First-principles data

Al4NiIr2Ru (P4mm), (110) slab, 4.2 Å thin film; SOGGA; density of states within about 0.2 eV of the Fermi level 0.870 states/eV per atom